Task: estimate the r²SCAN result for ZnAg2Tc (#129).
Answer: formation energy 0.0 eV atom⁻¹